Calculated properties

compound & case & theory & remark & energy of the transition state relative to the neutral passivated site alone and an electron at the conduction edge of Si [eV] \\
\hline
a Si dangling bond (backed by two Si and one O) near the interface of SiO2 on Si(001) (model 3) & 0.7 Å into the Si from interface 2, total charge -1, reaction: Si-H → bare Si + H in a nearby bond & hybrid DFT (HSE06) & one path at one site in one model; more than one step, with one saddle converged; this method missed its lab check & 3.17 \\